1. AgSn2 (1 1 1) surface (space group Fm-3m), 15.7 Å film: r²SCAN (remark: doubtful: it includes the strain energy of another functional's geometry) E_surf 0.48 J/m2
2. Ba2CdAs2 (1 0 0) surface (space group Cmc21), 9.1 Å film: GGA-PBEsol E_surf 0.79 J/m2